Calculated properties

* CH3CHI on Ru(0001) with 0.6 p-cymene nm⁻² preadsorbed, 1.59 nm² cell, cymene: p-cymene: RPBE//rev-vdW-DF2 (remark: the same calculation in rev-vdW-DF2 missed its lab check on clean surfaces; the clean surface's cell may differ in width) shift in adsorption energy vs. the clean surface (positive if weaker) 0.03 eV
* Rh(C2H4)2(acac) on Rh(111) with 10.2 O atoms nm⁻² preadsorbed, 1.57 nm² cell, acac: acetylacetonate: optB88-vdW//rev-vdW-DF2 (remark: the same calculation in rev-vdW-DF2 missed its lab check on clean surfaces; includes a transfer of charge that depends on the cell, and is probably overstated; it may split as it lands; it binds differently on the clean surface) shift in adsorption energy vs. the clean surface (positive if weaker) 0.65 eV